Simulation summary

crystal  system  method  remark  ground-state Bader charge of Zr [e]  electron gain on the core-hole atom in bands within about 1 eV of the Fermi level
orthorhombic Hf0.5Zr0.5O2 between TiN(111) electrodes with 5.6 more O per nm²  Zr atom (bonded to 5 O at 2.01 to 2.19 Å; 2.1 Å from the defect's centre; 3.0 Å into the orthorhombic Hf0.5Zr0.5O2 from the electrode's outer plane that the polarization points away from) at an O vacancy (4.0 Å into the orthorhombic Hf0.5Zr0.5O2 from the electrode's outer plane that the polarization points away from) in a stack  DFT (r2SCAN)  one small model of the interface; the oxide has a head-to-head domain wall  1.90  0.69